Simulation summary

r²SCAN+rVV10 gives ZrSnS3 (space group P21/m) a Pugh's ratio B/G of 1.83, a longitudinal sound velocity v_L of 3.70 km/s, a transverse sound velocity of 2.08 km/s, an average acoustic velocity of 2.31 km/s, a T_Debye of 239 K and a κ_min of 0.53 W/m-K.
r²SCAN predicts that SrV3O9 (space group C2221) has a Pugh's ratio B/G of 2.54, a longitudinal sound velocity v_L of 3.88 km/s, a transverse sound velocity of 1.97 km/s, an average acoustic velocity of 2.21 km/s, a T_Debye of 256 K and a κ_min of 0.66 W/m-K.
r²SCAN predicts that HfZnAl (space group #74) (remark: metallic, and in good metals electrons carry most of the heat) has a Pugh's ratio B/G of 1.35, a longitudinal sound velocity v_L of 5.25 km/s, a transverse sound velocity of 3.20 km/s, an average acoustic velocity of 3.53 km/s, a T_Debye of 413 K and a κ_min of 1.0 W/m-K.
r²SCAN predicts that Nb2Rh2InSb (space group #122) has a Pugh's ratio B/G of 2.48, a longitudinal sound velocity v_L of 5.37 km/s, a transverse sound velocity of 2.75 km/s, an average acoustic velocity of 3.08 km/s, a T_Debye of 341 K and a κ_min of 0.83 W/m-K.
r²SCAN+rVV10 gives Ga(NO2)(NO3)4 (space group #5) a Pugh's ratio B/G of 2.32, a longitudinal sound velocity v_L of 3.57 km/s, a transverse sound velocity of 1.87 km/s, an average acoustic velocity of 2.09 km/s, a T_Debye of 271 K and a κ_min of 0.77 W/m-K.
r²SCAN predicts that cubic Na3PS4 has a Pugh's ratio B/G of 5.19, a longitudinal sound velocity v_L of 3.88 km/s, a transverse sound velocity of 1.52 km/s, an average acoustic velocity of 1.72 km/s, a T_Debye of 185 K and a κ_min of 0.50 W/m-K.
r²SCAN+U predicts that BaTbMn2O5 (space group #129) has a Pugh's ratio B/G of 1.79, a longitudinal sound velocity v_L of 5.79 km/s, a transverse sound velocity of 3.28 km/s, an average acoustic velocity of 3.65 km/s, a T_Debye of 460 K and a κ_min of 1.2 W/m-K.
r²SCAN predicts that ZrFe2P2 (space group #139) (remark: metallic, and in good metals electrons carry most of the heat) has a Pugh's ratio B/G of 1.52, a longitudinal sound velocity v_L of 7.39 km/s, a transverse sound velocity of 4.37 km/s, an average acoustic velocity of 4.84 km/s, a T_Debye of 620 K and a κ_min of 1.7 W/m-K.
r²SCAN+U gives Zn2TaMoO6 (space group #11) a Pugh's ratio B/G of 2.35, a longitudinal sound velocity v_L of 6.37 km/s, a transverse sound velocity of 3.32 km/s, an average acoustic velocity of 3.71 km/s, a T_Debye of 498 K and a κ_min of 1.5 W/m-K.
r²SCAN gives Sc11Ir4 (space group #225) (remark: metallic, and in good metals electrons carry most of the heat) a Pugh's ratio B/G of 2.94, a longitudinal sound velocity v_L of 4.69 km/s, a transverse sound velocity of 2.27 km/s, an average acoustic velocity of 2.55 km/s, a T_Debye of 280 K and a κ_min of 0.70 W/m-K.
r²SCAN predicts that SrCa4Cu2N4 (space group #130) has a Pugh's ratio B/G of 2.02, a longitudinal sound velocity v_L of 5.82 km/s, a transverse sound velocity of 3.18 km/s, an average acoustic velocity of 3.54 km/s, a T_Debye of 399 K and a κ_min of 0.97 W/m-K.
r²SCAN predicts that Ba2Ca2Cu3HgO8 (space group P4/mmm) has a Pugh's ratio B/G of 2.48, a longitudinal sound velocity v_L of 4.94 km/s, a transverse sound velocity of 2.53 km/s, an average acoustic velocity of 2.83 km/s, a T_Debye of 343 K and a κ_min of 0.92 W/m-K.
r²SCAN gives Cu4O(PO4)2 (space group P-1) a Pugh's ratio B/G of 2.00, a longitudinal sound velocity v_L of 5.56 km/s, a transverse sound velocity of 3.05 km/s, an average acoustic velocity of 3.40 km/s, a T_Debye of 451 K and a κ_min of 1.3 W/m-K.
r²SCAN+rVV10 gives CdZn3Se4 (space group P-4m2) a Pugh's ratio B/G of 2.63, a longitudinal sound velocity v_L of 4.21 km/s, a transverse sound velocity of 2.11 km/s, an average acoustic velocity of 2.37 km/s, a T_Debye of 245 K and a κ_min of 0.57 W/m-K.
r²SCAN predicts that Nb6RuAl (space group #200) (remark: metallic, and in good metals electrons carry most of the heat) has a Pugh's ratio B/G of 2.28, a longitudinal sound velocity v_L of 6.08 km/s, a transverse sound velocity of 3.20 km/s, an average acoustic velocity of 3.58 km/s, a T_Debye of 413 K and a κ_min of 1.0 W/m-K.
r²SCAN+rVV10 predicts that ordered ZrBr0.5Cl1.5 (space group #187) has a Pugh's ratio B/G of 1.60, a longitudinal sound velocity v_L of 3.95 km/s, a transverse sound velocity of 2.31 km/s, an average acoustic velocity of 2.56 km/s, a T_Debye of 270 K and a κ_min of 0.60 W/m-K.
r²SCAN gives Lu2Au (space group Pnma) (remark: metallic, and in good metals electrons carry most of the heat) a Pugh's ratio B/G of 2.39, a longitudinal sound velocity v_L of 3.16 km/s, a transverse sound velocity of 1.64 km/s, an average acoustic velocity of 1.83 km/s, a T_Debye of 189 K and a κ_min of 0.43 W/m-K.
r²SCAN gives Bi2CuO4 (space group P4/ncc) a Pugh's ratio B/G of 2.20, a longitudinal sound velocity v_L of 3.39 km/s, a transverse sound velocity of 1.80 km/s, an average acoustic velocity of 2.02 km/s, a T_Debye of 243 K and a κ_min of 0.64 W/m-K.
r²SCAN predicts that V3SiN (space group Cmcm) (remark: metallic, and in good metals electrons carry most of the heat) has a Pugh's ratio B/G of 1.98, a longitudinal sound velocity v_L of 8.30 km/s, a transverse sound velocity of 4.56 km/s, an average acoustic velocity of 5.09 km/s, a T_Debye of 676 K and a κ_min of 1.9 W/m-K.
r²SCAN gives CuMg14ZnO16 (space group #47) a Pugh's ratio B/G of 1.38, a longitudinal sound velocity v_L of 9.07 km/s, a transverse sound velocity of 5.50 km/s, an average acoustic velocity of 6.08 km/s, a T_Debye of 860 K and a κ_min of 2.5 W/m-K.
r²SCAN gives CoAg3Al6 (space group #156) (remark: metallic, and in good metals electrons carry most of the heat) a Pugh's ratio B/G of 1.90, a longitudinal sound velocity v_L of 5.86 km/s, a transverse sound velocity of 3.26 km/s, an average acoustic velocity of 3.63 km/s, a T_Debye of 426 K and a κ_min of 1.1 W/m-K.
r²SCAN predicts that Sc8RuZn2 (space group #12) (remark: metallic, and in good metals electrons carry most of the heat) has a Pugh's ratio B/G of 2.28, a longitudinal sound velocity v_L of 5.23 km/s, a transverse sound velocity of 2.75 km/s, an average acoustic velocity of 3.07 km/s, a T_Debye of 332 K and a κ_min of 0.79 W/m-K.
r²SCAN gives ScIn2AlO6 (space group R3) a Pugh's ratio B/G of 2.07, a longitudinal sound velocity v_L of 7.28 km/s, a transverse sound velocity of 3.94 km/s, an average acoustic velocity of 4.40 km/s, a T_Debye of 585 K and a κ_min of 1.7 W/m-K.
r²SCAN+rVV10 gives CsYZnSe3 (space group #63) a Pugh's ratio B/G of 1.52, a longitudinal sound velocity v_L of 3.34 km/s, a transverse sound velocity of 1.98 km/s, an average acoustic velocity of 2.19 km/s, a T_Debye of 211 K and a κ_min of 0.42 W/m-K.
r²SCAN gives ordered Ba1.5Ca0.5Sn (space group #72) a Pugh's ratio B/G of 1.65, a longitudinal sound velocity v_L of 2.84 km/s, a transverse sound velocity of 1.64 km/s, an average acoustic velocity of 1.82 km/s, a T_Debye of 155 K and a κ_min of 0.28 W/m-K.
r²SCAN gives NbFeSn (space group #216) (remark: metallic, and in good metals electrons carry most of the heat) a Pugh's ratio B/G of 1.77, a longitudinal sound velocity v_L of 5.32 km/s, a transverse sound velocity of 3.02 km/s, an average acoustic velocity of 3.36 km/s, a T_Debye of 380 K and a κ_min of 0.91 W/m-K.
r²SCAN gives CaPt(BO3)2 (space group #148) a Pugh's ratio B/G of 2.31, a longitudinal sound velocity v_L of 6.31 km/s, a transverse sound velocity of 3.30 km/s, an average acoustic velocity of 3.70 km/s, a T_Debye of 500 K and a κ_min of 1.5 W/m-K.
r²SCAN predicts that Hf2MnPd9 (space group #123) (remark: metallic, and in good metals electrons carry most of the heat) has a Pugh's ratio B/G of 2.29, a longitudinal sound velocity v_L of 4.81 km/s, a transverse sound velocity of 2.53 km/s, an average acoustic velocity of 2.83 km/s, a T_Debye of 337 K and a κ_min of 0.88 W/m-K.
r²SCAN+U predicts that Rb2CoF4 (space group I4/mmm) has a Pugh's ratio B/G of 2.32, a longitudinal sound velocity v_L of 4.14 km/s, a transverse sound velocity of 2.17 km/s, an average acoustic velocity of 2.42 km/s, a T_Debye of 282 K and a κ_min of 0.72 W/m-K.
r²SCAN+rVV10 predicts that C5H10BrN3O (space group #2) has a Pugh's ratio B/G of 3.56, a longitudinal sound velocity v_L of 3.24 km/s, a transverse sound velocity of 1.46 km/s, an average acoustic velocity of 1.65 km/s, a T_Debye of 230 K and a κ_min of 0.75 W/m-K.
r²SCAN predicts that Ir5Ge7 (space group #107) (remark: metallic, and in good metals electrons carry most of the heat) has a Pugh's ratio B/G of 2.80, a longitudinal sound velocity v_L of 4.74 km/s, a transverse sound velocity of 2.33 km/s, an average acoustic velocity of 2.61 km/s, a T_Debye of 306 K and a κ_min of 0.81 W/m-K.
r²SCAN gives TiFeNiAl (space group #216) (remark: metallic, and in good metals electrons carry most of the heat) a Pugh's ratio B/G of 1.68, a longitudinal sound velocity v_L of 6.89 km/s, a transverse sound velocity of 3.97 km/s, an average acoustic velocity of 4.41 km/s, a T_Debye of 566 K and a κ_min of 1.5 W/m-K.